formula	symmetry	case	method	remark	result
ZnWO₄	P2/c	-	HSE	-	theoretical band gap 4.41 eV
LaPdSb	F-43m	-	GGA-PBEsol	-	mean electron mass 0.42 m_e
Ca₄BiS₂Br	I4/mmm	-	r²SCAN	doubtful	mean electron mass 0.39 m_e
BiSbO₃	Pna2₁	uniaxial strain ∥ [100]: +3%	DFT-LDA	-	theoretical band gap 2.25 eV